| Crystal | Symmetry | Method | Result |
|---|---|---|---|
| Hf2BTe MAX phase | - | DFT-r2SCAN | calculated E_gap 0.00 eV |
| V5O6 | Cm, #8 | DFT-HSE06 | calculated minimum direct band gap 1.07 eV; ρ 5.17 g/cm3; decomposition energy ΔEd (compound minus competing phases) 18 meV per atom |